CH3CH(CH2)CH3 overlayer on the Al/Cu-terminated η2-CuAl(001) surface, indexed with b < c < a, surface cell area 1.23 nm²
functional: r²SCAN+rVV10//rev-vdW-DF2
remark: not checked against measurements
mean formation energy per adsorbate (0.8 per nm², against CH4(g) and H2(g)): 2.00 eV
mean formation energy per adsorbate (1.6 per nm², against CH4(g) and H2(g)): 2.01 eV
mean formation energy per adsorbate (2.4 per nm², against CH4(g) and H2(g)): 2.04 eV
mean formation energy per adsorbate (3.2 per nm², against CH4(g) and H2(g)): 2.06 eV
mean formation energy per adsorbate (4.1 per nm², against CH4(g) and H2(g)): 2.15 eV
mean formation energy per adsorbate (4.9 per nm², against CH4(g) and H2(g)): 2.42 eV

acetylacetonate (acac) overlayer on the Al-terminated Ni2Al3(10-11) surface, 1.93 nm² cell, acac: acetylacetonate
functional: r²SCAN+rVV10//rev-vdW-DF2
remark: not checked against measurements
mean formation energy per adsorbate (3.6 per nm², against CH4(g), H2O(g) and H2(g)): 3.21 eV

acetylacetonate (acac) adlayer on Rh(100), 1.82 nm² cell, acac: acetylacetonate
functional: optB88-vdW//rev-vdW-DF2
remark: not checked against measurements
mean formation energy per adsorbate (3.9 per nm², against CH4(g), H2O(g) and H2(g)): 4.34 eV
mean formation energy per adsorbate (4.4 per nm², against CH4(g), H2O(g) and H2(g)): 4.62 eV
mean formation energy per adsorbate (5.0 per nm², against CH4(g), H2O(g) and H2(g)): 4.82 eV

Cp/Al-terminated NiAl(100), surface cell area 1.0 nm²
functional: optB88-vdW//rev-vdW-DF2
remark: not checked against measurements; a forced packing, past saturation
mean formation energy per adsorbate (5.0 per nm², against CH4(g) and H2(g)): 5.07 eV
mean formation energy per adsorbate (6.0 per nm², against CH4(g) and H2(g)): 5.56 eV

atomic I adsorbed on the Al-terminated (110) surface of D0₂₃ ZrAl3, surface cell area 1.47 nm²
functional: RPBE//rev-vdW-DF2
remark: not checked against measurements
mean formation energy per adsorbate (0.7 per nm², against I2(g)): -1.69 eV
mean formation energy per adsorbate (2.0 per nm², against I2(g)): -1.70 eV
mean formation energy per adsorbate (2.7 per nm², against I2(g)): -1.55 eV
mean formation energy per adsorbate (4.1 per nm², against I2(g)): -1.46 eV
mean formation energy per adsorbate (4.8 per nm², against I2(g)): -1.37 eV
mean formation energy per adsorbate (5.4 per nm², against I2(g)): -1.26 eV

an adlayer of atomic Ru on Al/Ru-terminated RuAl(110), 1.01 nm² cell
functional: optB88-vdW//rev-vdW-DF2
remark: not checked against measurements
mean formation energy per adsorbate (1.0 per nm², against Ru(s)): 1.46 eV
mean formation energy per adsorbate (15.8 per nm², against Ru(s)): 0.45 eV
mean formation energy per adsorbate (16.8 per nm², against Ru(s)): 0.46 eV

adlayer of C2H5 on Al/Cu-terminated θ-CuAl2(101), surface cell area 1.41 nm²
functional: RPBE//rev-vdW-DF2
remark: not checked against measurements; the surface itself rearranges; at best metastable in rev-vdW-DF2; may be far too high, as forms that rebuild the surface were set aside
mean formation energy per adsorbate (9.2 per nm², against CH4(g) and H2(g)): 2.74 eV
mean formation energy per adsorbate (9.9 per nm², against CH4(g) and H2(g)): 2.94 eV